Calculated properties

Pr4Pt3Te (space group P63/mmc) was studied in r²SCAN+rVV10, where its shear modulus equals 32 GPa and its tensile modulus equals 85 GPa.
Na₅P₃O₁₀·6H₂O (space group P1̄) was studied in r²SCAN+rVV10, where its shear modulus equals 15 GPa and its tensile modulus equals 39 GPa.
L21 Co₂VAl was studied in DFT-r2SCAN, where its shear modulus equals 122 GPa and its tensile modulus equals 306 GPa.
Hf₄MnN₂ (space group Cmcm) was studied in DFT-r2SCAN, where its shear modulus equals 124 GPa and its tensile modulus equals 301 GPa.
Within r²SCAN+U, ZnMnTi₂O₆ (space group R3) is found to have a shear modulus of 79 GPa and a tensile modulus of 207 GPa.
Nd₄SbTe₃ (space group I4/mmm) was studied in DFT-r2SCAN, where its shear modulus equals 29 GPa and its tensile modulus equals 74 GPa.
Ni₂SbTe (space group P6̄m2) was studied in r²SCAN+rVV10, where its shear modulus equals 50 GPa and its tensile modulus equals 132 GPa.
Sc₂PbTe (space group R3̄m) was studied in r²SCAN+rVV10, where its shear modulus equals 35 GPa and its tensile modulus equals 90 GPa.
Within r²SCAN+rVV10, PrP2 (space group P21/c) is found to have a shear modulus of 52 GPa and a tensile modulus of 129 GPa.
Within DFT-r2SCAN, Cu₂ZnSnS₄ (space group I4̄2m) is found to have a shear modulus of 32 GPa and a tensile modulus of 84 GPa.
Ga₄Se₃S (space group P6₃mc) was studied in r²SCAN+rVV10, where its shear modulus equals 20 GPa and its tensile modulus equals 51 GPa.
Within r²SCAN+U, GdMoO₄F (space group P2₁/c) is found to have a shear modulus of 37 GPa and a tensile modulus of 96 GPa.